Simulation summary

Calculations on InGaZnO4 (R3m) with Ge on 4% of the Zn sites (4.9×10²⁰ cm⁻³) (crystal with Ga and Zn in separate layers, periodic array of neutral dopants, at the undoped r2SCAN lattice, no spin-orbit coupling) with LAK on r2SCAN geometries (remark: the same calculation in HSE06 missed its lab check) yield a c-axis optical effective mass of the undoped host at the same electron density in the rigid-band approximation of 0.426 m₀ and an optical effective mass perpendicular to the c axis (undoped host, rigid bands, same electron concentration) of 0.412 m₀.

Calculations on vanadium-doped 2H-WSe₂ (P63/mmc) at a doping level of 6.7×10²⁰ atoms/cm³ (4.17% W-site substitution) (bulk layered host at its undoped r2SCAN+rVV10 lattice constants, regularly spaced neutral dopants, without spin-orbit effects) with r2SCAN on r2SCAN+rVV10 geometries (remark: the same calculation in HSE06 missed its lab check) yield a rigid-band optical effective mass of the undoped host along the c axis at the same hole density of 1.19 m₀ and a Drude optical mass transverse to c for the rigid valence bands of the undoped host with the same number of holes of 0.754 m₀.

With r2SCAN, we obtain for Ce-substituted InGaZnO₄ (R3m, 11.1% of the In sublattice, 1.4×10²¹ cm⁻³) (crystal with separate Ga and Zn layers, neutral dopants in a periodic supercell, undoped r2SCAN lattice parameters, without SOC) (remark: the same calculation in HSE06 missed its lab check; dopant states pin the Fermi level, so the carrier count is an estimate) a c-axis optical effective mass of the undoped host at the same electron density in the rigid-band approximation of 0.350 m₀ and an optical effective mass perpendicular to the c axis (undoped host, rigid bands, same electron concentration) of 0.350 m₀.

Calculations on GaAlAs2 (P-4m2) with Se on 3.12% of the As sites (6.8×10²⁰ cm⁻³) (ordered alloy, periodic array of neutral dopants, at the undoped r2SCAN lattice, no spin-orbit coupling) with r2SCAN (remark: the same calculation in HSE06 missed its lab check) yield a c-axis optical effective mass of the undoped host at the same electron density in the rigid-band approximation of 0.387 m₀ and an optical effective mass perpendicular to the c axis (undoped host, rigid bands, same electron concentration) of 0.306 m₀.

Calculations on InAlP2 (P-4m2) with Mg on 3.12% of the In sites (3.4×10²⁰ cm⁻³) (ordered alloy, periodic array of neutral dopants, at the undoped r2SCAN lattice, no spin-orbit coupling) with LAK on r2SCAN geometries (remark: the same calculation in HSE06 missed its lab check) yield a rigid-band optical effective mass of the undoped host along the c axis at the same hole density of 0.749 m₀ and a Drude optical mass transverse to c for the rigid valence bands of the undoped host with the same number of holes of 0.591 m₀.

With HSE06 on r2SCAN geometries, we obtain for Be-substituted Si₃Ge (P-4m2, 2.08% of Si atoms replaced, dopant density 7.5×10²⁰ cm⁻³) (ordered alloy, periodic neutral dopants, site beside 2 Si and 2 Ge, undoped r2SCAN lattice, site symmetry mm2, no SOC) (remark: this method missed its lab check; another form is close in energy, and other methods may prefer it) a rigid-band optical effective mass of the undoped host along the c axis at the same hole density of 0.374 m₀ and a Drude optical mass transverse to c for the rigid valence bands of the undoped host with the same number of holes of 0.375 m₀.